W$_{2}$Co$_{3}$Al [#65], -2.4% biaxial strain parallel to (001); DFT (PBEsol); mean density of states in a window of roughly ±0.2 eV centred on E$_{F}$: 0.882 states/eV per atom; energy relative to the unstrained structure: 20.21 meV/atom; mean in-plane stress (negative in compression): -10.33 GPa
CsNa2I3 [P-3m1]; DFT-LDA; formation energy: -1.85 eV atom⁻¹
Ga$_{5}$N$_{4}$Sb [#44]; DFT (PBEsol); volume: 13.8 Å³/atom
AuInTe$_{2}$ [#1]; DFT-LDA; calculated bandgap energy: 0.84 eV